DFT results

Within CHGNet 0.3.0 (machine-learned potential), molybdenum monophosphide [P6̄m2, no. 187] (+3.38% shear strain between [1-100] and [11-20]) is found to have an energy relative to the unstrained structure of 1.655 meV per atom and a shear stress of 1.090 GPa.
Within PET-OMAD-S (machine-learned potential), C3 Nb2 W1 [P3̄m1, no. 164] (-2% biaxial strain in the (0001) plane) is found to have an energy relative to the unstrained structure of 10.45 meV per atom and an average of the two in-plane principal stresses (tension taken as positive) of -8.043 GPa.
Within GGA-PBEsol, Cl1 Pb1 Sb1 Sn1 [R3m, no. 160] (+2% biaxial strain in the (0001) plane, other dimensions held) is found to have an energy relative to the unstrained structure of 6.661 meV per atom and an average of the two in-plane principal stresses (tension taken as positive) of 1.769 GPa.
WS3 [Pm-3m] (-1.2% biaxial strain in the (111) plane) was studied in r2SCAN meta-GGA (remark: doubtful), where its energy relative to the unstrained structure equals 2.962 meV per atom.
Co3 Ge2 S2 [R3̄m, no. 166] (-2.4% uniaxial strain along [0001]) was studied in PET-OMat-S (machine-learned potential), where its energy relative to the unstrained structure equals 4.773 meV per atom and its tension-positive uniaxial stress equals -4.655 GPa.
YScIn2N4 [Cm] (+4.5% shear strain between [001] and [010]) was studied in MACE-MPA-0 (machine-learned potential), where its energy relative to the unstrained structure equals 7.814 meV per atom and its shear stress equals 4.221 GPa.
Ga1 Ge2 In1 Te5 [P3m1, no. 156] (+1% biaxial strain in the (0001) plane) was studied in rev-vdW-DF2, where its energy relative to the unstrained structure equals 1.314 meV per atom and its average of the two in-plane principal stresses (tension taken as positive) equals 0.675 GPa.
Within PET-OMat-S (machine-learned potential), MnFeNi2 [I-4m2] (-0.75% uniaxial strain along [100]) (remark: not the ground state) is found to have an energy relative to the unstrained structure of 0.280 meV per atom and a tension-positive uniaxial stress of -1.049 GPa.
Within GGA-PBEsol, MgZnO2 [C2/m] (+1% uniaxial strain along [001]) is found to have an energy relative to the unstrained structure of 0.662 meV per atom and a tension-positive uniaxial stress of 2.409 GPa.
As1 In3 Sb2 [I4̄m2, no. 119] (+0.75% biaxial strain in the (100) plane) was studied in GGA-PBEsol, where its energy relative to the unstrained structure equals 0.939 meV per atom and its average of the two in-plane principal stresses (tension taken as positive) equals 0.641 GPa.
HfNb2N3 [I4/mmm] (+1% biaxial strain in the (110) plane) was studied in MACE-MPA-0 (machine-learned potential), where its energy relative to the unstrained structure equals 4.163 meV per atom and its average of the two in-plane principal stresses (tension taken as positive) equals 5.695 GPa.
ScGaO3 [R32] (+2.4% biaxial strain in the (0001) plane, other dimensions held) was studied in GGA-PBE, where its energy relative to the unstrained structure equals 17.31 meV per atom and its average of the two in-plane principal stresses (tension taken as positive) equals 9.975 GPa.
Within r²SCAN+SOC, Al1 In5 Sb6 [Cm, no. 8] (+1.5% uniaxial strain along [010]) is found to have an energy relative to the unstrained structure of 1.410 meV per atom and a tension-positive uniaxial stress of 0.840 GPa.
Rb2SiF6 [Fm-3m] (-0.5% uniaxial strain along [111]) was studied in PET-MAD-S 1.6 (machine-learned potential), where its energy relative to the unstrained structure equals 0.041 meV per atom and its tension-positive uniaxial stress equals -0.158 GPa.
ordered Ta₀.₅Nb₀.₅P [Imm2, no. 44] (+1% biaxial strain in the (010) plane) was studied in WC, where its energy relative to the unstrained structure equals 3.280 meV per atom and its average of the two in-plane principal stresses (tension taken as positive) equals 3.136 GPa.
Na2BaMgPNO8 [P3] (+1.2% uniaxial strain along [11-20]) was studied in PET-OMAD-S (machine-learned potential), where its energy relative to the unstrained structure equals 0.583 meV per atom and its tension-positive uniaxial stress equals 1.367 GPa.
BST 50/50 [P4/mmm, no. 123] (-0.5% uniaxial strain along [001]) was studied in PET-OMat-S (machine-learned potential), where its energy relative to the unstrained structure equals 0.256 meV per atom and its tension-positive uniaxial stress equals -1.257 GPa.
ordered Ta₀.₅Nb₀.₅Al₃ [Cmmm, no. 65] (-2.25% biaxial strain in the (010) plane, other dimensions held) was studied in MACE-MPA-0 (machine-learned potential), where its energy relative to the unstrained structure equals 21.77 meV per atom and its average of the two in-plane principal stresses (tension taken as positive) equals -10.65 GPa.
Within PET-OMAD-S (machine-learned potential), Al8 Cu3 Ir1 [C222, no. 21] (+3% biaxial strain in the (010) plane, other dimensions held) is found to have an energy relative to the unstrained structure of 18.90 meV per atom and an average of the two in-plane principal stresses (tension taken as positive) of 6.324 GPa.
InGaSb2 [P3m1] (+1.5% shear strain between [11-20] and [1-100]) was studied in HSE06 hybrid DFT (remark: doubtful: it includes the strain energy of another functional's geometry), where its energy relative to the unstrained structure equals 0.578 meV per atom.
Within GGA-PBEsol, a sheet of Sb2Ge3O9 (+1.5% uniaxial strain in its plane, at right angles to a shortest lattice vector) is found to have an energy relative to the unstrained structure of 0.309 meV per atom and a 2D uniaxial stress σ (positive in tension) of 0.270 N/m.
Within PET-MAD-S 1.6+D3(BJ) (machine-learned potential), pyrochlore La2Ti2O7 [Fd-3m] (+2% biaxial strain in the (110) plane) is found to have an energy relative to the unstrained structure of 10.64 meV per atom and an average of the two in-plane principal stresses (tension taken as positive) of 6.389 GPa.
Within PET-OMAD-S (machine-learned potential), ordered W₀.₇₅Mo₀.₂₅O₃ [P4, no. 75] (-2% biaxial strain in the (001) plane) is found to have an energy relative to the unstrained structure of 5.377 meV per atom and an average of the two in-plane principal stresses (tension taken as positive) of -3.428 GPa.
Within MACE-MPA-0 (machine-learned potential), Co3 Ni1 Ru3 [R3m, no. 160] (-1.5% uniaxial strain along [0001]) is found to have an energy relative to the unstrained structure of 3.162 meV per atom and a tension-positive uniaxial stress of -5.437 GPa.